DFT results

PBEsol predicts that CdHgSSe (#156) (-2.4% biaxial strain in the (0001) plane, other dimensions held) has a strain energy E$_{s}$ of 13.13 meV/atom and a mean biaxial stress (tension positive) of -3.274 GPa.

HSE06 gives Sb2InSn (P4/mmm) (-3% biaxial strain in the (001) plane, other dimensions held) (remark: doubtful) a strain energy E$_{s}$ of 29.47 meV/atom.

r2SCAN predicts that Sr4PdAu3 (Pmm2) (+0.75% uniaxial strain along [001]) has a strain energy E$_{s}$ of 0.221 meV/atom and an applied uniaxial stress (σ > 0 for tension) of 0.368 GPa.

PET-OMAD-S+D3(BJ) (machine-learned potential) gives InGa$_{6}$N$_{7}$ (#160) (-0.5% uniaxial strain along [1-100]) a strain energy E$_{s}$ of 0.205 meV/atom and an applied uniaxial stress (σ > 0 for tension) of -1.153 GPa.

PBEsol predicts that Ga$_{4}$AlSb$_{5}$ (#8) (-0.75% uniaxial strain along [0001]) (remark: doubtful: it relaxed to a cell whose proportions differ from the given one's by over 8%) has a strain energy E$_{s}$ of 0.504 meV/atom and an applied uniaxial stress (σ > 0 for tension) of -0.702 GPa.

GFN1-xTB (tight binding) gives Pb$_{5}$SnSe$_{6}$ (#164) (+2% biaxial strain in the (11-20) plane) a strain energy E$_{s}$ of 10.63 meV/atom and a mean biaxial stress (tension positive) of 3.272 GPa.

Stillinger-Weber (force field) predicts that Cd$_{3}$Hg$_{2}$S$_{5}$ (#44) (+0.75% biaxial strain in the (001) plane) has a strain energy E$_{s}$ of 0.949 meV/atom and a mean biaxial stress (tension positive) of 0.791 GPa.

MACE-MPA-0 (machine-learned potential) predicts that Mn$_{2}$Al (#139) (+1% biaxial strain in the (110) plane) has a strain energy E$_{s}$ of 2.130 meV/atom and a mean biaxial stress (tension positive) of 2.822 GPa.

HSEsol predicts that HfTa (#221) (-1.5% biaxial strain in the (001) plane) (remark: doubtful) has a strain energy E$_{s}$ of -3.784 meV/atom.

MACE-MPA-0+D3(BJ) (machine-learned potential) gives In$_{7}$GaTe$_{3}$Se$_{5}$ (#156) (+3% biaxial strain in the (0001) plane) a strain energy E$_{s}$ of 10.94 meV/atom and a mean biaxial stress (tension positive) of 1.775 GPa.

MACE-MPA-0 (machine-learned potential) predicts that Ti$_{2}$CrPt$_{9}$ (#123) (-3% biaxial strain in the (110) plane, other dimensions held) has a strain energy E$_{s}$ of 54.59 meV/atom and a mean biaxial stress (tension positive) of -20.73 GPa.

rev-vdW-DF2 predicts that Sn$_{2}$PtS$_{3}$Se$_{3}$ (#156) (-1% uniaxial strain along [1-100]) has a strain energy E$_{s}$ of 0.782 meV/atom and an applied uniaxial stress (σ > 0 for tension) of -1.075 GPa.

Stillinger-Weber (force field) predicts that Cd5HgS3TeSe2 (Cm) (-0.8% biaxial strain in the (001) plane) has a strain energy E$_{s}$ of 1.126 meV/atom and a mean biaxial stress (tension positive) of -0.835 GPa.

rev-vdW-DF2 gives Te$_{3}$As$_{4}$ (#166) (+3% uniaxial strain along [0001], other dimensions held) a strain energy E$_{s}$ of 2.966 meV/atom and an applied uniaxial stress (σ > 0 for tension) of 1.154 GPa.

PBEsol predicts that Hf3NbO8 (P-4m2) (-2.25% biaxial strain in the (001) plane, other dimensions held) has a strain energy E$_{s}$ of 23.66 meV/atom and a mean biaxial stress (tension positive) of -16.16 GPa.

PET-OMat-S (machine-learned potential) gives TaAu$_{5}$ (#123) (-0.75% uniaxial strain along [100]) a strain energy E$_{s}$ of 0.232 meV/atom and an applied uniaxial stress (σ > 0 for tension) of -0.586 GPa.

PET-OMat-S (machine-learned potential) predicts that IrCo$_{2}$Ni$_{8}$ (#12) (-3% uniaxial strain along [010]) has a strain energy E$_{s}$ of 4.660 meV/atom and an applied uniaxial stress (σ > 0 for tension) of -4.263 GPa.

SOGGA gives Hg$_{2}$Cd$_{3}$S$_{4}$Te (#160) (+2.25% biaxial strain in the (10-10) plane, other dimensions held) a strain energy E$_{s}$ of 9.230 meV/atom and a mean biaxial stress (tension positive) of 2.591 GPa.

PBEsol gives CuBC$_{4}$N$_{4}$ (#215) (+1% biaxial strain in the (110) plane) a strain energy E$_{s}$ of 0.409 meV/atom and a mean biaxial stress (tension positive) of 0.533 GPa.

r2SCAN predicts that CdHgZn$_{2}$Te$_{4}$ (#8) (+1% biaxial strain in the (001) plane, other dimensions held) has a strain energy E$_{s}$ of 1.842 meV/atom and a mean biaxial stress (tension positive) of 0.971 GPa.

MACE-MPA-0 (machine-learned potential) gives Y2BiO2 (I4/mmm) (+2.4% uniaxial strain along [100]) a strain energy E$_{s}$ of 2.387 meV/atom and an applied uniaxial stress (σ > 0 for tension) of 1.594 GPa.

r2SCAN predicts that triclinic Ag$_{2}$Mo$_{2}$O$_{7}$ (+1% biaxial strain in the (100) plane) has a strain energy E$_{s}$ of 0.605 meV/atom and a mean biaxial stress (tension positive) of 0.707 GPa.

r²SCAN+rVV10 gives delafossite CuInO$_{2}$ (+2.25% shear strain between [0001] and [11-20]) a strain energy E$_{s}$ of 0.375 meV/atom and a shearing stress (τ) of 0.396 GPa.

rVV10 predicts that C2H6Cd (P21/c) (+2.25% shear strain between [010] and [100]) has a strain energy E$_{s}$ of 0.097 meV/atom and a shearing stress (τ) of 0.105 GPa.